Computed values

[r²SCAN molecular dynamics] amorphous HfO₂ after 2.5 per nm² O-to-2 Br replacements on the bare surface, recoil ejection of Hf from the surface, kick along the outward normal to the Hf atom, which has 3 Hf-O and 4 Hf-Br bonds to the surface and lies 1.62 Å below the highest atom, 1.19 nm² cell at 0 K, one trajectory after a recoil of 12.24 eV, the departing fragment being the kicked atoms with any ligands that hung on them, less any that have broken away (remark: may be off, as the trajectory didn't conserve energy well; a learned potential made the glass): fragment magnetic moment from atomic-sphere integration, t = 335.92 fs = 0.00 μ_B, fragment magnetic moment from atomic-sphere integration, t = 434.92 fs = 0.00 μ_B, fragment magnetic moment from atomic-sphere integration, t = 710.91 fs = 0.00 μ_B, fragment magnetic moment from atomic-sphere integration, t = 848.9 fs = 0.00 μ_B
[r²SCAN molecular dynamics] initially bare wurtzite ZnO(10-10), then modified (O replaced by 2 Cl: 4.5 per nm²), recoil ejection of ZnCl from the surface, kick along the outward normal to the group ZnCl as a whole with ligands that it shared with its neighbours, which has 1 Zn-O, 2 Zn-Cl and 1 Cl-Zn bonds to the surface and whose Zn lies 1.23 Å below the highest atom, 1.34 nm² cell at 0 K, one trajectory after a recoil of 9.182 eV, the departing fragment being the kicked atoms with any ligands that hung on them, less any that have broken away (remark: may be off, as the trajectory didn't conserve energy well): fragment magnetic moment from atomic-sphere integration, t = 13.92 fs = 0.00 μ_B, fragment magnetic moment from atomic-sphere integration, t = 25.36 fs = 0.00 μ_B, fragment magnetic moment from atomic-sphere integration, t = 39.53 fs = 0.00 μ_B, fragment magnetic moment from atomic-sphere integration, t = 54.44 fs = 0.00 μ_B, fragment magnetic moment from atomic-sphere integration, t = 70.87 fs = 0.00 μ_B, fragment magnetic moment from atomic-sphere integration, t = 88.06 fs = 0.00 μ_B